Simulation summary

Hf3Ru2Ir (P4/mmm), (110) surface, 9.2 Å film by r2SCAN meta-GGA (remark: doubtful) -> work function 4.39 eV
BaAgInP2 (C2/m), V_Ba[0] defect, 30-atom host supercell, chemical potentials taken from the elemental phases by DFT (PBEsol) -> formation energy 3.79 eV
K2CdSbH (P21/m), (010) face, d_slab = 4.8 Å by PET-OMAD-S (machine-learned potential) -> surface energy 0.30 J/m²
Sr4SbTe3 (Pm-3m), Sn_Sb defect, 1 of 4 replaced by r2SCAN+rVV10 -> density of states within about 0.4 eV of the Fermi level 0.485 states/eV per atom
LaH2Br (C2/m) by BEEF-vdW -> volume 19.7 Å³ per atom
MgTiIrGa (F-43m), (110) face, d_slab = 6.6 Å by HSE06 hybrid DFT -> theoretical band gap 0.00 eV
CaPdCuGa (R3m), (11-20) surface, 8.6 Å film by HSE06 hybrid DFT -> work function 3.82 eV
Ru2CoCu2Al5 (P4mm), Al_Ru[0] defect (next to 8 Al, 1 Co and 5 Ru), 40-atom host supercell, chemical potentials taken from the elemental phases by r2SCAN meta-GGA -> formation energy 0.39 eV
ordered In0.75Al0.25P0.75As0.25 (Cm), In_P[0] defect (site 1 of 2), simulation box of 32 atoms by r2SCAN+D3(BJ)-ATM (remark: doubtful: the moment doesn't fit the electron count, so bands are partly filled on this k-mesh) -> net spin moment of the cell 1.333 μB, largest spin moment on one atom 0.165 μB
Ti2PdSi2 (P4/mbm) by MACE-MPA-0 (machine-learned potential) -> lowest optical phonon at the zone centre (negative if imaginary) 65.27 cm⁻¹
In5N3As2 (R-3m) by r2SCAN meta-GGA -> volume 16.5 Å³ per atom
ordered Cd0.4Hg0.4Zn0.2Te (I-4m2) by r2SCAN meta-GGA -> formation energy -0.41 eV per atom
FeCo5Ni2 (I4/mmm), (100) face, d_slab = 8.7 Å by HSE06 hybrid DFT -> theoretical band gap 0.00 eV
ordered NbW0.5Mo0.5Si4 (Cmm2), W_Si[0] defect (next to 1 Mo, 4 Nb and 5 Si), 36-atom host supercell, chemical potentials taken from the elemental phases by DFT (PBEsol) -> formation energy 2.96 eV
Hf2Ti3CN4 (I4mm), (110) face, d_slab = 6.5 Å by DFT (PBEsol) -> density of states within about 0.2 eV of the Fermi level 0.345 states/eV per atom
Sr4Cu3Ga (Pmm2) by HSE06 hybrid DFT -> density of states within about 0.4 eV of the Fermi level 0.562 states/eV per atom